| Compound | Symmetry | Functional | Result |
|---|---|---|---|
| SrMgPdSi2 | I-4m2 | DFT (r2SCAN) | Sr-4d N(EF) per eV per Sr atom 0.28; Pd-4d N(EF) per eV per Pd atom 0.23; Si-3p N(EF) per eV per Si atom 0.39 |
| Ca2Au15In2 | R-3m | DFT (r2SCAN) | Ca-3d N(EF) per eV per Ca atom 0.28; Au-5d N(EF) per eV per Au atom 0.11; In-5s N(EF) per eV per In atom 0.065; In-5p N(EF) per eV per In atom 0.87 |
| EuPaP2 | R-3m | DFT (r2SCAN) | Eu-5d N(EF) per eV per Eu atom 0.49; Eu-4f N(EF) per eV per Eu atom 0.55; Pa-6d N(EF) per eV per Pa atom 0.48; Pa-5f N(EF) per eV per Pa atom 1.77; P-3p N(EF) per eV per P atom 0.052 |
| SrSnBi | Cm | r2SCAN+rVV10 | Sr-4d N(EF) per eV per Sr atom 0.14; Sn-5s N(EF) per eV per Sn atom 0.012; Sn-5p N(EF) per eV per Sn atom 0.28; Bi-6s N(EF) per eV per Bi atom 0.016; Bi-6p N(EF) per eV per Bi atom 0.22 |
| La2IrPdC | P4/mmm | DFT (r2SCAN) | La-5d N(EF) per eV per La atom 0.47; La-4f N(EF) per eV per La atom 0.050; Ir-5d N(EF) per eV per Ir atom 0.29; Pd-4d N(EF) per eV per Pd atom 0.15; C-2p N(EF) per eV per C atom 0.16 |
| AgBi2IrO6 | R3 | DFT (r2SCAN) | Ag-4d N(EF) per eV per Ag atom 0.060; Bi-6s N(EF) per eV per Bi atom 0.033; Bi-6p N(EF) per eV per Bi atom 0.027; Ir-5d N(EF) per eV per Ir atom 0.59; O-2p N(EF) per eV per O atom 0.11 |
| La2TiPt4Ge3 | P-4m2 | DFT (r2SCAN) | La-5d N(EF) per eV per La atom 0.78; La-4f N(EF) per eV per La atom 0.10; Ti-3d N(EF) per eV per Ti atom 1.34; Pt-5d N(EF) per eV per Pt atom 0.32; Ge-4s N(EF) per eV per Ge atom 0.042; Ge-4p N(EF) per eV per Ge atom 0.40 |
| Ir5In7 | I4mm | DFT (r2SCAN) | Ir-5d N(EF) per eV per Ir atom 0.87; In-5s N(EF) per eV per In atom 0.074; In-5p N(EF) per eV per In atom 0.32 |
| Mg7Al | Fm-3m | DFT (r2SCAN) | Al-3p N(EF) per eV per Al atom 0.55 |
| ScPS | Pnma | DFT (r2SCAN) | Sc-3d N(EF) per eV per Sc atom 0.036; P-3p N(EF) per eV per P atom 0.041; S-3p N(EF) per eV per S atom 0.035 |
| Sc8Te | P-62m | DFT (r2SCAN) | Sc-3d N(EF) per eV per Sc atom 0.97; Te-5s N(EF) per eV per Te atom 0.007; Te-5p N(EF) per eV per Te atom 0.060 |
| ordered LaMg0.5Zn1.5 | P-3m1 | DFT (r2SCAN) | La-5d N(EF) per eV per La atom 1.17; La-4f N(EF) per eV per La atom 0.13; Zn-3d N(EF) per eV per Zn atom 0.012 |
| NdNiGe2 | Cmcm | DFT (r2SCAN) | Nd-5d N(EF) per eV per Nd atom 0.50; Ni-3d N(EF) per eV per Ni atom 0.51; Ge-4s N(EF) per eV per Ge atom 0.050; Ge-4p N(EF) per eV per Ge atom 0.23 |
| La5Ru3Al2 | I213 | DFT (r2SCAN) | La-5d N(EF) per eV per La atom 0.56; La-4f N(EF) per eV per La atom 0.073; Ru-4d N(EF) per eV per Ru atom 0.42; Al-3p N(EF) per eV per Al atom 0.57 |
| Ti3Fe8Pt | P3m1 | DFT (r2SCAN) | Ti-3d N(EF) per eV per Ti atom 0.79; Fe-3d N(EF) per eV per Fe atom 0.59; Pt-5d N(EF) per eV per Pt atom 0.44 |
| Ni5ZnAl2 | I4/mmm | DFT (r2SCAN) | Ni-3d N(EF) per eV per Ni atom 0.64; Zn-3d N(EF) per eV per Zn atom 0.008; Al-3p N(EF) per eV per Al atom 0.24 |
| BaPtGa6 | P4/mmm | DFT (r2SCAN) | Ba-5d N(EF) per eV per Ba atom 0.30; Pt-5d N(EF) per eV per Pt atom 0.13; Ga-4s N(EF) per eV per Ga atom 0.036; Ga-4p N(EF) per eV per Ga atom 0.25 |
| CaNi2Al9 | I41/amd | DFT (r2SCAN) | Ca-3d N(EF) per eV per Ca atom 0.27; Ni-3d N(EF) per eV per Ni atom 0.30; Al-3p N(EF) per eV per Al atom 0.19 |
| La8In2Sn | Immm | DFT (r2SCAN) | La-5d N(EF) per eV per La atom 1.00; La-4f N(EF) per eV per La atom 0.10; In-5s N(EF) per eV per In atom 0.020; In-5p N(EF) per eV per In atom 0.38; Sn-5s N(EF) per eV per Sn atom 0.016; Sn-5p N(EF) per eV per Sn atom 0.23 |
| YTaRu2 | Fm-3m | DFT (r2SCAN) | Y-4d N(EF) per eV per Y atom 0.059; Ta-5d N(EF) per eV per Ta atom 0.14; Ru-4d N(EF) per eV per Ru atom 0.15 |
| YAl4 | Imma | DFT (r2SCAN) | Y-4d N(EF) per eV per Y atom 0.35; Al-3p N(EF) per eV per Al atom 0.18 |
| Y5IrZn4 | P4/mmm | DFT (r2SCAN) | Y-4d N(EF) per eV per Y atom 0.99; Ir-5d N(EF) per eV per Ir atom 0.59; Zn-3d N(EF) per eV per Zn atom 0.019 |
| Mn3GeN | Pm-3m | DFT (r2SCAN) | Mn-3d N(EF) per eV per Mn atom 0.50; Ge-4s N(EF) per eV per Ge atom 0.023; Ge-4p N(EF) per eV per Ge atom 0.30; N-2p N(EF) per eV per N atom 0.11 |
| CrV3Se6 | P-1 | DFT (r2SCAN) | Cr-3d N(EF) per eV per Cr atom 0.16; V-3d N(EF) per eV per V atom 0.56; Se-4p N(EF) per eV per Se atom 0.085 |
| CaAg3Ge2 | Immm | DFT (r2SCAN) | Ca-3d N(EF) per eV per Ca atom 0.35; Ag-4d N(EF) per eV per Ag atom 0.088; Ge-4s N(EF) per eV per Ge atom 0.035; Ge-4p N(EF) per eV per Ge atom 0.66 |
| ZrTiPdAu | P4mm | DFT (r2SCAN) | Zr-4d N(EF) per eV per Zr atom 0.51; Ti-3d N(EF) per eV per Ti atom 0.82; Pd-4d N(EF) per eV per Pd atom 0.11; Au-5d N(EF) per eV per Au atom 0.056 |
| Pd5Pt4In4 | I4/m | DFT (r2SCAN) | Pd-4d N(EF) per eV per Pd atom 0.30; Pt-5d N(EF) per eV per Pt atom 0.39; In-5s N(EF) per eV per In atom 0.077; In-5p N(EF) per eV per In atom 0.27 |
| Sn3As4 | C2/m | r2SCAN+rVV10 | Sn-5s N(EF) per eV per Sn atom 0.12; Sn-5p N(EF) per eV per Sn atom 0.19; As-4s N(EF) per eV per As atom 0.032; As-4p N(EF) per eV per As atom 0.27 |
| Hf3Zr5N2 | Ibam | DFT (r2SCAN) | Hf-5d N(EF) per eV per Hf atom 0.74; Zr-4d N(EF) per eV per Zr atom 0.98; N-2p N(EF) per eV per N atom 0.10 |
| Zr3Cu2In3 | P-62m | DFT (r2SCAN) | Zr-4d N(EF) per eV per Zr atom 1.43; Cu-3d N(EF) per eV per Cu atom 0.25; In-5s N(EF) per eV per In atom 0.011; In-5p N(EF) per eV per In atom 0.20 |
| Sr2Ag2Al3 | C2/m | DFT (r2SCAN) | Sr-4d N(EF) per eV per Sr atom 0.52; Ag-4d N(EF) per eV per Ag atom 0.062; Al-3p N(EF) per eV per Al atom 0.44 |
| Sc2Rh4Ga3 | C2/m | DFT (r2SCAN) | Sc-3d N(EF) per eV per Sc atom 0.25; Rh-4d N(EF) per eV per Rh atom 0.22; Ga-4s N(EF) per eV per Ga atom 0.038; Ga-4p N(EF) per eV per Ga atom 0.19 |